Calculated properties

Compound  Theory  Volume per atom [Å^3/atom]
spinel magnesium thiochromite  r2SCAN  18.8